## magnesia, biaxially strained by -1.5% in the (111) plane
GW (G0W0@PBE) results
computed electronic band gap: 7.5 eV
experiment: unstrained MgO (rocksalt, Fm-3m): band gap = 7.77 eV (300 K)

## PdAg3 [P-6m2]
CHGNet 0.3.0 (machine-learned potential) results
compression modulus: 99 GPa

## trigonal Al2 Ga1 N2 Sb1 [P3m1]
DFT-LDA results
mass per unit volume: 5.041 g/cm³
mean distance to the closest neighbouring atom: 2.041 Å
length of lattice vector a: 3.104 Å
lattice constant c: 10.80 Å
mean N-site bond distance (CN = 4): 1.908 Å

## Ag2HfMoF12 [Cmmm]
rev-vdW-DF2 results
length of lattice vector a: 7.241 Å
mass per unit volume: 4.726 g/cm³
mean distance to the closest neighbouring atom: 1.969 Å
shortest center-to-vertex distance in the Ag coordination polyhedron: 2.258 Å
largest Ag–ligand distance in the first coordination shell: 2.258 Å